Calculated properties

formula, symmetry, theory, real part of the dielectric constant at a wavelength of 633 nm, absorptive part ε2 of the complex permittivity for 633 nm light
Al5Ca4, No. 194, DFT (r2SCAN), -2.9, 22
Al2Au5Pd5, No. 12, DFT (r2SCAN), -8.1, 14
PtNi2Ta, No. 63, DFT (r2SCAN), 13, 32
AgPd3Ti2, No. 123, DFT (r2SCAN), -0.12, 14
Cu2TiHfSi4, No. 99, DFT (r2SCAN), 0.30, 24
Zn2Ru3Nb2, No. 12, DFT (r2SCAN), 16, 32
Al3Zn5, No. 65, DFT (r2SCAN), -19, 15
Zn4Ag2Ca3, No. 12, DFT (r2SCAN), -13, 7.2